orthorhombic CoGa2 (010) surface in Cmcm, No. 63, 12.6 Å film; DFT-HSE06; calculated band gap: 0.00 eV